Simulation summary

## interface between Mo(110) and YTaO₄(−111)
r²SCAN+rVV10 results
remark: this method failed a lab check: a work of adhesion's change between two substrates
separation work: 1.83 J/m^2
work of adhesion (lesser of the work of separation and twice the metal surface energy): 1.83 J/m^2
wetting angle θ: 117 degrees

## interface between AgMg(110) and Nb-terminated Nb₂AlC(0001)
r²SCAN+rVV10 results
separation work: 3.31 J/m^2
work of adhesion (lesser of the work of separation and twice the metal surface energy): 2.18 J/m^2
wetting angle θ: 0 degrees
interlayer distance at the interface: 2.46 Å

## YSe(100) on CuPN₂(101)
r²SCAN+rVV10 results
remark: this method failed a lab check: work of separation
ideal work of separation (W_sep): 2.43 J/m^2

## P63/mmc Zr(0001) on R-3m MgAl2Se4(0001)
r²SCAN+rVV10 results
remark: this method failed a lab check: work of separation
ideal work of separation (W_sep): 0.70 J/m^2

## I-4 Ni3P(110) on P4/nmm Bi2OS2(001)
r²SCAN+rVV10 results
remark: this method failed a lab check: work of separation
ideal work of separation (W_sep): 1.12 J/m^2

## SnO₂(100) on PtS(110)
r²SCAN+rVV10 results
ideal work of separation (W_sep): 1.22 J/m^2
shortest film–substrate distance: 2.11 Å
dipole potential step across the interface: 0.72 eV

## Au(111) on WSi2(101) (molybdenum disilicide structure)
r²SCAN+rVV10 results
separation work: 2.76 J/m^2
work of adhesion (lesser of the work of separation and twice the metal surface energy): 2.45 J/m^2
wetting angle θ: 0 degrees
interlayer distance at the interface: 1.92 Å

## NbIr₃(111) on ZnF₂(101)
r²SCAN+rVV10 results
remark: this method failed a lab check: work of separation
ideal work of separation (W_sep): 1.50 J/m^2

## interface between Cr(110) and AlF₃(11−20)
r²SCAN+rVV10 results
remark: this method failed a lab check: a work of adhesion's change between two substrates
separation work: 0.83 J/m^2
work of adhesion (lesser of the work of separation and twice the metal surface energy): 0.83 J/m^2
wetting angle θ: 137 degrees

## P6/mmm CoSn(10-10) on P63/mmc AgAlO2(11-20)
r²SCAN+rVV10 results
remark: this method failed a lab check: work of separation
ideal work of separation (W_sep): 1.35 J/m^2

## TbAs(100) on CoSi(100)
r²SCAN+rVV10 results
ideal work of separation (W_sep): 1.63 J/m^2
shortest film–substrate distance: 2.38 Å
Φ(film) − Φ(substrate): -0.61 eV

## interface between Nb(110) and Mo₂C(111)
r²SCAN+rVV10 results
remark: this method failed its lab check
separation work: 4.33 J/m^2
work of adhesion (lesser of the work of separation and twice the metal surface energy): 4.33 J/m^2
wetting angle θ: 41 degrees

## RhTe(10-10) on NbO(100)
r²SCAN+rVV10 results
ideal work of separation (W_sep): 2.77 J/m^2
shortest film–substrate distance: 2.61 Å
Φ(film) − Φ(substrate): 1.34 eV

## interface between Zn(0001) and NiSi₂(110)
r²SCAN+rVV10 results
separation work: 1.46 J/m^2
work of adhesion (lesser of the work of separation and twice the metal surface energy): 1.15 J/m^2
wetting angle θ: 0 degrees
interlayer distance at the interface: 2.45 Å

## PbTe(110) on Ag₂O₃(110)
r²SCAN+rVV10 results
ideal work of separation (W_sep): 2.57 J/m^2
shortest film–substrate distance: 1.92 Å
dipole potential step across the interface: -1.74 eV

## I-42d ZnSnSb2(110) on F-43m YPtSb(110)
r²SCAN+rVV10 results
ideal work of separation (W_sep): 1.64 J/m^2
shortest film–substrate distance: 2.73 Å
dipole potential step across the interface: 0.66 eV

## P42/mnm SnO2(110) on P63/mmc InGaO3(10-12)
r²SCAN+rVV10 results
ideal work of separation (W_sep): 2.36 J/m^2
shortest film–substrate distance: 1.99 Å
dipole potential step across the interface: -0.66 eV

## BL Cu₃Te₂O₆Br₂
r²SCAN+rVV10 results
work of adhesion (Wad): 0.267 J/m^2
shear-mode force constant per unit area: 18.1 GPa/nm
vertical distance between the layers' facing surface atoms: 2.160 Å

## MnBi(10-10) on Ni(110)
r²SCAN+rVV10 results
ideal work of separation (W_sep): 2.83 J/m^2
shortest film–substrate distance: 2.42 Å
Φ(film) − Φ(substrate): 0.09 eV

## AgCu₂PS₄(110) on BaZnO₂(0001)
r²SCAN+rVV10 results
ideal work of separation (W_sep): 0.91 J/m^2
shortest film–substrate distance: 1.92 Å
dipole potential step across the interface: 2.12 eV

## interface between Bi(0001) and RhSi(001)
r²SCAN+rVV10 results
separation work: 0.94 J/m^2
work of adhesion (lesser of the work of separation and twice the metal surface energy): 0.62 J/m^2
wetting angle θ: 0 degrees
interlayer distance at the interface: 2.49 Å

## BaSiO₃(001) on triclinic HfZrO₄(110) [baddeleyite (110)]
r²SCAN+rVV10 results
ideal work of separation (W_sep): 1.27 J/m^2
shortest film–substrate distance: 2.16 Å
dipole potential step across the interface: -1.70 eV

## Ni₃P(100) on tetragonal GeO₂(100)
r²SCAN+rVV10 results
remark: this method failed a lab check: work of separation
ideal work of separation (W_sep): 1.33 J/m^2

## Fm-3m Pd(111) on Pm-3m Cu3Au(111)
r²SCAN+rVV10 results
ideal work of separation (W_sep): 3.75 J/m^2
shortest film–substrate distance: 2.62 Å
Φ(film) − Φ(substrate): 0.41 eV

## Sr₄P₂O(001) on HfSe₃(001)
r²SCAN+rVV10 results
ideal work of separation (W_sep): 0.63 J/m^2
shortest film–substrate distance: 3.06 Å
dipole potential step across the interface: -1.58 eV

## GaSb(110) on HfS₃(001)
r²SCAN+rVV10 results
ideal work of separation (W_sep): 0.24 J/m^2
shortest film–substrate distance: 2.43 Å
dipole potential step across the interface: -0.80 eV

## P-62m CaAgP(10-10) on I4/mmm SnF4(001)
r²SCAN+rVV10 results
ideal work of separation (W_sep): 1.58 J/m^2
shortest film–substrate distance: 2.16 Å
dipole potential step across the interface: -4.45 eV

## TaO₂(100) on RuAs₂(010)
r²SCAN+rVV10 results
remark: this method failed a lab check: work of separation
ideal work of separation (W_sep): 0.60 J/m^2

## P-1 In4Sn3O12(001) on Cmce LaOS(111)
r²SCAN+rVV10 results
ideal work of separation (W_sep): 1.17 J/m^2
shortest film–substrate distance: 2.13 Å
dipole potential step across the interface: 2.05 eV

## NiAl(110) on CuBSe₂(110)
r²SCAN+rVV10 results
remark: this method failed a lab check: work of separation
ideal work of separation (W_sep): 1.14 J/m^2

## interface between Sc(0001) and TaSi₂(10−11)
r²SCAN+rVV10 results
remark: this method failed its lab check
separation work: 3.27 J/m^2
work of adhesion (lesser of the work of separation and twice the metal surface energy): 3.00 J/m^2
wetting angle θ: 0 degrees

## P6/mmm BaAg5(10-10) on I-42d CuBSe2(110)
r²SCAN+rVV10 results
remark: this method failed a lab check: work of separation
ideal work of separation (W_sep): 1.05 J/m^2